The (010) surface of InAuZrTe3 (Cmcm) (14.9 Å film) was studied in PET-OMat-S (machine-learned potential), where its surface energy equals 0.05 J/m2.

V(P)^{0} (site 3 of 3) in Ca2Cu6P5 (I4/mmm) (vs. pure elements, 26 atoms/cell) was studied in LDA (remark: doubtful: it includes the strain energy of another functional's geometry), where its formation energy equals 2.12 eV.